Calculated properties

Within MACE-MPA-0 (machine-learned potential), vanadium at the tungsten position (site 1 of 3) in W3Mo5N8 in Cm, No. 8 (substitution level 1/6) (remark: doubtful) is found to have a substitutional energy of -1.56 eV.
SnGeBi2Sb2Te8 in P2, No. 3 was studied in PBE0, where its calculated electronic band gap equals 0.90 eV.
Within GGA-PBE, In4Sb2AsP in P-42m, No. 111 (remark: doubtful) is found to have a Hill-averaged shear modulus GH of 19.11 GPa, a Young's modulus (Voigt–Reuss–Hill average) of 50.05 GPa, a Poisson's ratio from the Hill-averaged bulk and shear moduli of 0.309, an empirically predicted hardness HV of 2.886 GPa, a polycrystalline P-wave velocity of 3.638 km s⁻¹ and a shear sound speed (polycrystalline) of 1.912 km s⁻¹.
Within GGA-PBEsol, a (110)-oriented zinc-blende CdTe surface (t_film = 9.2 Å) is found to have a surface formation energy of 0.27 J/m².